Simulation summary

| formula | case | functional | remark | intrinsic activation energy of the surface step, from the adsorbed reactant [eV] |
|---|---|---|---|---|
| elementary step SiN(C(CH₃)(NCH₃))(CH₃)* → Si* + Me-amd* over Ru(10-15) | Me-amd: N,N'-dimethylacetamidinate | optB88-vdW//rev-vdW-DF2 | the same calculation in rev-vdW-DF2 missed its lab check | 0.47 |